crystal & symmetry & method & result \\
\hline
Ca2ZrMoO6 & P-1 & r²SCAN+U & calculated least direct gap 1.19 eV \\
Remeika phase Gd$_{3}$Co$_{4}$Sn$_{13}$ & - & DFT (r2SCAN) & volume 21.5 Å³ per atom \\
NaLiHfO3 & C2/c & DFT (r2SCAN) & mean Bader charge (Na) 0.86 e; mean Bader charge (Li) 0.90 e; mean Bader charge (Hf) 2.66 e; mean Bader charge (O) -1.47 e \\
YMgAgIn & #216 & DFT (r2SCAN) & mean Bader charge (Y) 1.52 e; mean Bader charge (Mg) 1.51 e; mean Bader charge (Ag) -1.40 e; mean Bader charge (In) -1.63 e \\
WMo$_{3}$Te$_{2}$Se$_{4}$S$_{2}$ & #156 & r²SCAN+rVV10 & field gradient Vzz (W) -9.22 ×10²¹ V/m²; field gradient's asymmetry (W) 0.00 \\
Ca$_{2}$CoCuN & #123 & DFT (r2SCAN) & bulk modulus 76 GPa \\
PbGdAgSe$_{3}$ & #11 & r²SCAN+rVV10 & mean Bader basin volume (Ag) 19.1 Å³; mean Bader basin volume (Pb) 25.1 Å³; mean Bader basin volume (Gd) 17.2 Å³; mean Bader basin volume (Se) 31.2 Å³ \\
Na$_{3}$Bi(AsO$_{4}$)(BO$_{3}$) & #11 & DFT (r2SCAN) & electrons per atom (filled shells, Bi 6s) 1.8; band centre from the valence band top (filled shells, Bi 6s) -8.02 eV; electrons per atom (filled shells, Bi 6p) 1.3; band centre from the valence band top (filled shells, Bi 6p) -3.76 eV; electrons per atom (filled shells, B 2p) 1.1; band centre from the valence band top (filled shells, B 2p) -3.75 eV \\